Computed values

Compound	System	Method	Remark	Result
Ti(OiPr)4 adsorbed on fluorinated β-Ga2O3(010), with 2.9 terminal F and 8.7 bridging F per nm²	molecularly adsorbed at 0.49 per nm²	r2SCAN+rVV10	the surface is metastable, as it has a lower form	min. d(Ti–F), adsorbate Ti to surface F 2.00 Å; min. d(O–Ga), adsorbate O to surface Ga 1.92 Å; maximum change in Ti–O bond length upon adsorption 0.195 Å; maximum change in C–O bond length upon adsorption 0.077 Å; largest change in C-C bond length on adsorption -0.011 Å
TiCl4 adsorbed on AlN(10-10), with one F on each top Al and one H on each top N	coverage 1.08 per nm², intact	r2SCAN+rVV10	-	min. d(Ti–F), adsorbate Ti to surface F 2.26 Å; shortest H···Cl hydrogen-bond distance (surface N-H donor) 2.42 Å; maximum change in Ti–Cl bond length upon adsorption 0.133 Å